Simulation summary

We ran GGA-PBEsol on Ni<sub>i</sub> in zinc-blende aluminum arsenide (charge-neutral) and found that its nickel–arsenic distance for the 3 closest arsenic neighbors is 2.39 angstrom, its nickel–aluminum distance for the 3 closest aluminum neighbors is 2.48 angstrom and its separation between nickel and its 4th closest neighboring arsenic atom is 3.19 angstrom.